Calculated properties

crystal; symmetry; functional; result
PtSn(NH₃)₄Cl₆; Cmce; r²SCAN+rVV10; splitting of the top two valence bands 0.00 eV
intermetallic PdZn₅; Cmmm; r2SCAN; "palladium 4d occupation number per atom 9.6; DOS-weighted average of E − EF over occupied Pd 4d states -3.68 eV; zinc 3d occupation number per atom 10; DOS-weighted average of E − EF over occupied Zn 3d states -7.94 eV"
Hf4AlSi4; C2/m; r2SCAN; "Vzz at the Al nucleus 1.83 ×10²¹ V/m²; EFG asymmetry parameter η at the Al site 0.53; Al quadrupolar coupling constant CQ (absolute value) 6.50 MHz; highest ν_NQR(Al) 1.86 MHz"
intermetallic Ru₂MnAl; Fm3̄m; r2SCAN; "ε1 at 633 nm 3.4; ε″(633 nm) 31"